Computed values

Calculations on Pb3Au4 [Cmcm] with r²SCAN yield a volume per atom of 23.6 Å³/atom. With r²SCAN, we obtain for TiTa3C4 [Pm-3m] a bulk elastic modulus of 323 GPa. With PBE0, we obtain for BaRb2O2 [P21/c] a static ε_r of 12.5. With r²SCAN, we obtain for the (112) surface of Ga4SnSb2Te [I-42m] (remark: may be polar) a γ_surf of 0.62 J/m². Calculations on Pb2Au2Pd [R-3m] with r²SCAN yield a total magnetic moment per atom of 0.00 Bohr magnetons per atom. With r²SCAN, we obtain for NdGa3B4O12 [R32] a crystallographic density D_x of 4.98 g/cm^3 and an energy relative to the most stable decomposition products of 3 meV per atom. Calculations on ZrMgSb [I4/mmm] with r²SCAN yield a bulk elastic modulus of 71 GPa. With r²SCAN, we obtain for Rh6NbZr [Fm-3m] a formation energy of -0.66 eV per atom. With r²SCAN, we obtain for the (100) surface of Bi3Al5O12 [Ia-3d] (remark: may be polar) a γ_surf of 1.82 J/m². With r2SCAN+rVV10, we obtain for SnCdAg2Te2Se2 [Fmm2] a crystallographic density D_x of 5.89 g/cm^3, an energy relative to the most stable decomposition products of 49 meV per atom and an atomization energy per atom of 2.98 eV per atom. With Boltzmann equation in the hybrid HSE06, we obtain for spinel Fe2GeO4 (remark: without scattering by spins, k-mesh untested) a ratio of maximum to minimum directional lattice thermal conductivity at 300 K from the Boltzmann transport equation with HSE06 of 1.10, a lowest directional lattice thermal conductivity at 300 K from the Boltzmann transport equation with HSE06 of 10.77 W/m·K, a direction-averaged lattice thermal conductivity κ_lat at 300 K from the HSE06 phonon BTE of 11.51 W/m·K and an average lattice thermal conductivity at 300 K for a grain size of 20 nm (HSE06) of 4.81 W/m·K. Calculations on the (121) surface of PbTlLiO4 [Imma] with r²SCAN yield a γ_surf of 0.79 J/m². Calculations on InLa3Te2 [Immm] with r²SCAN yield a total magnetic moment per atom of 0.00 Bohr magnetons per atom. With Boltzmann equation in r2SCAN, with S's mass set to 55, we obtain for CuAu-ordered InCuS2 [P-4m2] (temperature: 300, mass of: S, mass: 55.0) a directionally averaged κ_L at 300 K from the r2SCAN phonon BTE with one element's mass altered of 9.41 W/m·K, a largest principal value of the r2SCAN BTE lattice thermal conductivity tensor at 300 K with the mass of one element artificially altered of 9.84 W/m·K, a lattice thermal conductivity along the least conductive direction at 300 K (BTE, r2SCAN, one element's atomic mass modified) of 8.57 W/m·K, a ratio of maximum to minimum directional lattice thermal conductivity at 300 K from the Boltzmann transport equation with r2SCAN and an altered atomic mass for one element of 1.15, a r2SCAN BTE isotope-pure κ_ph at T = 300 K, averaged over directions, with one element assigned a different mass of 9.46 W/m·K and a r²SCAN BTE mode-averaged phonon linewidth normalized by frequency at 300 K with mass substitution on one element of 4.96 %. With r²SCAN, we obtain for chalcopyrite InLiTe2 a crystallographic density D_x of 4.69 g/cm^3, an energy relative to the most stable decomposition products of -39 meV per atom and an atomization energy per atom of 2.91 eV per atom. Experiment gives it a density of 4.87 g/cm³ (tetragonal). Calculations on the (010) surface of CdRb2O2 [Pbcn] with r²SCAN yield a γ_surf of 0.44 J/m². Calculations on Ni2Sc3 [I4/mmm] with isotropic Eliashberg theory in r2SCAN yield a r2SCAN superconducting transition temperature from isotropic Eliashberg theory of 0.2 K. Calculations on Sn3GaBa2 [P3m1] with r²SCAN yield a volume per atom of 34.0 Å³/atom. Calculations on δ-SrSiO3 with AMSET (on r2SCAN's bands) yield an electron drift mobility in the photodiode of 25.4 cm²/(V s) and a hole drift mobility in the photodiode of 0.5 cm²/(V s). With r²SCAN, we obtain for BaMgTe2 [Pnma] a formation energy of -1.54 eV per atom. With HSE06, we obtain for Li2W2O7 [P-1] a high-frequency dielectric constant ε_∞ of 3.29, a minimum optical phonon frequency at q = 0 of 69 cm^-1 and a top of the phonon spectrum at Γ with the LO–TO correction applied of 1030 cm^-1. With GGA-PBEsol, we obtain for L12-ordered Pd3Co a mean current spin polarization ⟨P⟩ (e-ph scattering only) of 77 %, a largest phonon-limited transport spin polarisation along any direction of 77 %, a magnitude of the average transport spin polarization (electron–phonon scattering only) of 77 % and a phonon contribution to the resistivity at T = 300 K along the best-conducting axis of 4.04 uOhm cm. Calculations on Pd3Sc5 [P63/mcm] with r²SCAN yield a volume per atom of 19.6 Å³/atom. With derived from AMSET without the carriers' screening of phonons (r2SCAN's bands fitted to HSE06's, with spin-orbit coupling), and from the phonons' Boltzmann equation (r2SCAN+rVV10), we obtain for Cu2InAlTe4 [I-4] a peak p-type ZT at 600 K with the lattice thermal conductivity scaled from 300 K of 0.317. Calculations on Al2Si2O7 [C2/c] with HSE06 yield a lattice thermal conductivity along the most conductive direction at 300 K from the Boltzmann transport equation with HSE06 of 23.59 W/m·K. With strained cells' levels (r2SCAN, without spin-orbit coupling), we obtain for Mg2GeSe4 [Pnma] a DP constant for holes of 2.0 eV. Calculations on AlGa3Mg3 [Imm2] with r2SCAN, with independent particles yield an optical constant k of the film at 193 nm of 2.03 and a Re(ñ) of the film at 193 nm of 0.25. With r²SCAN, we obtain for MoZn7 [Fm-3m] a bulk elastic modulus of 118 GPa. Calculations on ScDyCaSe4 [Pnma] with r2SCAN, quasi-harmonic to first order yield an average linear CTE at 300 K (r2SCAN) of 12.3 ×10⁻⁶ K⁻¹, a linear thermal expansivity α averaged from 300 K to 1000 K using the r2SCAN meta-GGA of 12.8 ×10⁻⁶ K⁻¹, a mode-averaged Grüneisen parameter at 300 K calculated with the r²SCAN functional of 1.402 and a r2SCAN thermal pressure coefficient at 300 K of 2.18 MPa/K. With r²SCAN, we obtain for Mo2Nb2C3 [C2/m] a volume per atom of 12.1 Å³/atom. With r²SCAN, we obtain for the (102) surface of melilite-type MgBa2Ge2O7 a γ_surf of 0.96 J/m². With r2SCAN, intrinsic part, bands filled at 300 K, we obtain for La2RuAu [Amm2] a collinear spin Hall conductivity from r2SCAN with spins parallel to the spin current of 45 ħ/e S/cm and a spin-Hall conductivity (SHC) at the r²SCAN level of 7 ħ/e S/cm.